| crystal | symmetry | system | theory | remark | result | measured |
|---|---|---|---|---|---|---|
| rhombohedral FeSiP3O11 | No. 167 | - | PBEsol+DMFT at 600 K | - | proportion of states on the magnetic ions at that gap's poorer edge 47 % | - |
| Mg2CdTe3 | Cc | (13-3) surface | r²SCAN+rVV10 | - | surface energy per unit area 0.4 J/m^2 | - |
| rhombohedral BeSiN2 | No. 155 | - | HSE06 | - | calculated electronic band gap 5.0 eV | - |
| cubic LiFeGe | No. 216 | - | r2SCAN | - | incompressibility 61 GPa | - |
| trigonal SrTh2H6 (0001) | No. 164 | - | r2SCAN | - | work function φ 3.1 eV | - |
| monoclinic Sr2Cu2IrO5 | No. 15 | - | r2SCAN | - | magnetization M 0.0 μB/atom | - |
| LiHgO | I4/mmm | - | HSE06 | - | calculated direct band gap 2.54 eV | - |
| monoclinic FeVO3 | No. 5 | - | r²SCAN+U | the magnetic order is undecided | magnetization M 0.0 μB/atom | FeVO3 (phase not stated): saturation moment per atom 0.03 μB (4.2 K, at 11 kG, weak net moment, vibrating coil magnetometer) |
| tetragonal Cr2SnGe | No. 139 | - | r2SCAN | - | largest atomic magnetic moment 3.06 μB; μ_0M 0.00 T; Fermi-level spin polarization magnitude 0.00 %; ferromagnetic stabilization energy relative to the lowest competing magnetic order -323 meV per magnetic atom | - |
| monoclinic Ga2CrO5 | No. 12 | - | r²SCAN+U | the magnetic order is undecided | largest atomic magnetic moment 1.93 μB; μ_0M 0.30 T; Fermi-level spin polarization magnitude 100 %; ferromagnetic stabilization energy relative to the lowest competing magnetic order 0.0 meV per magnetic atom | - |
| tetragonal LiScGeS4 | No. 91 | - | G0W0 from r²SCAN, before the exciton | - | calculated G0W0 band gap without excitonic effects 2.40 eV | - |
| monoclinic MnScTiO5 | No. 11 | - | r²SCAN+U | - | enthalpy of formation -3.1 eV atom⁻¹ | - |
| monoclinic Na2SrTi3Se6 | No. 12 | - | revTPSS | the magnetic order is undecided | largest atomic magnetic moment 0.99 μB; μ_0M 0.04 T; Fermi-level spin polarization magnitude 6 %; ferromagnetic stabilization energy relative to the lowest competing magnetic order -9 meV per magnetic atom | - |
| tetragonal ScV2Ge | No. 123 | - | r2SCAN | - | mass density 5.34 g/cc; energy above the lowest-energy combination of other phases 52 meV atom⁻¹; atomisation energy per atom 4.79 eV atom⁻¹; Fermi-level density of states 0.57 per eV per atom | - |
| triclinic W3S7 | No. 1 | - | r²SCAN+rVV10 | - | magnetization M 0.0 μB/atom | - |
| cubic Ba2HgIrO6 (110) | No. 225 | - | r²SCAN+rVV10 | perhaps lowered by a distortion | surface energy per unit area 0.9 J/m^2 | - |